Computed values

[r2SCAN] LiCuZnTe2 (Cm): volume per atom = 23.0 Å³/atom
[BEEF-vdW] Hf6IrGa2 (P-62m), compare: mixture: E_f (BEEF-vdW) = -0.461 eV per atom, BEEF-vdW ensemble standard deviation of the formation energy = 0.063 eV per atom, spread of ΔE = E − E(competing-phase mixture) = 12 meV atom⁻¹, ensemble fraction with E < E(competing-phase mixture) = 3 %
[r2SCAN] Sc12AlSe16 (P-4m2): elongation ratio of the Wulff shape = 1.3, flatness of the minimum-surface-energy crystal shape = 1, area fraction of the dominant facet family in the Wulff shape = 72 %, Wulff-shape surface energy Σγ_hkl A_hkl/ΣA_hkl = 0.46 J/m², E_f of a 5 nm nanoparticle = -1.745 eV per atom, {100} Wulff area fraction = 0.0 %
[r2SCAN] (100) B1 ScS surface: surface energy γ = 0.59 J/m²
[r2SCAN+rVV10] Ga8P8H3Cl3 (C2/m): mass per unit volume = 3.46 g/cm³, ΔE vs. competing phases = 26 meV atom⁻¹, cohesive energy = 3.47 eV per atom
[r2SCAN] Ti3N2 (Fddd), isolated Cu impurity: Cu solution energy E_sol = 2.74 eV, ΔH_sol(Cu) at saturation = 2.76 eV, ΔV_rel(Cu) = 0.4 Å3, excess of the dissolution enthalpy at saturation over its element-referenced value = 0.02 eV
[r2SCAN] BiRh3O6 (C2/m): E_f = -0.91 eV per atom
[r2SCAN+rVV10] KBa7Bi2SbTe3 (P1): net magnetic moment μ = 0.00 μB/atom
[r2SCAN] Si7B5C7 (Cm): net magnetic moment μ = 0.00 μB/atom
[r2SCAN] SiC (Pnma): modulus of rigidity (G) = 193 GPa, tensile modulus = 449 GPa [measured: SiC (phase not stated): shear modulus = 169 GPa (296 K, listed among synthetic fibers); SiC (α, P63mc): Young's modulus = 483 GPa (single crystal, whisker, vendor data)]
[r2SCAN+rVV10] (60-1) Cu3Ga3Te4Se2 surface (C2): surface energy γ = 0.56 J/m²
[the study of adsorption in HSE06 (starting from r2SCAN's structures)] (010) La4Pt9Ga24 surface (C2/m): O adsorption energy (HSE06) = -0.86 eV
[r2SCAN] RbHf9N10 (P-6m2): elongation ratio of the Wulff shape = 1, area fraction of the dominant facet family in the Wulff shape = 81 %, E_f of a 5 nm nanoparticle = -1.689 eV per atom
[r2SCAN] (21-31) Ho3Cu3AlSi2 surface (P-62m): surface energy γ = 1.46 J/m²
[a search for surface states (r2SCAN)] ordered In0.25Al0.75As (Pmn2_1) (remark: may differ on a face or cut of like energy): calculated combined extension of occupied and unoccupied surface states into the gap = 0.17 eV, calculated extension of filled surface states into the gap from the valence band edge = 0.00 eV, calculated in-gap extent of unoccupied surface states below the bulk CBM = 0.17 eV
[r2SCAN+rVV10] LaYSe3 (Cmcm), (011) surface: valence band maximum below the vacuum level = 5.96 eV